Simulation summary

crystal  system  functional  remark  Bader charge of C (ground state) [e]  Bader charge of C (with the core hole, counting its charge) [e]  adsorbate's gain of Bader electrons with the core hole (which overstates the charge transfer)
bare Ru(0001)  C atom (bonded to H, 2 C and Hf, and to Ru of the surface) of intact adsorbed HfCp2Cl2, coverage 0.99 per nm²  r2SCAN on r2SCAN+rVV10 geometries  partly dissociated, with a bond stretched by over 18%  -0.19  -1.08  0.93
fluorinated (001)-oriented m-HfO2 slab with 7.6 bridge-bonded F atoms per nm²  C atom (bonded to 2 H and 2 C; one of 2 alike) of intact adsorbed Ru(EtCp)2, adsorbed at an areal density of 0.95/nm²  r2SCAN on r2SCAN+rVV10 geometries  one of several forms of this termination; the surface is metastable, as it has a lower form  0.09  -1.07  0.06